Calculated properties

| Formula | Case | Theory | Remark | Initial-state contribution to the O 1s binding energy shift from the average over O atoms in the defect-free film [eV] | O 1s binding energy shift in the initial-state approximation, relative to the same atom without the defect [eV] |
|---|---|---|---|---|---|
| amorphous InGaZnO4 of low density (5.24 g/cm³) | O atom (bonded to 1 In and 2 Ga; 2.66 Å from the defect) at interstitial H (charge -1; as H on metal; nearest metals Ga at 1.6 Å, In at 2.0 Å, Ga at 2.9 Å, Ga at 3.1 Å and Ga at 3.1 Å) | r²SCAN | not checked against measurements; a learned potential made the glass; usually not the lowest form at this charge; without the cell's charged background, about 0.2 eV higher per unit of positive charge; with the core hole its sign may differ | 0.08 | -0.15 |